| compound | case | method | ⟨d(Si–Si)⟩ over 4 Si neighbors of the defect Si [Å] |
|---|---|---|---|
| 4H-SiC | Si_C–P_C center, 4H polytype, charge +1, Cs symmetry | RPBE at r2SCAN's lattice | 2.150 |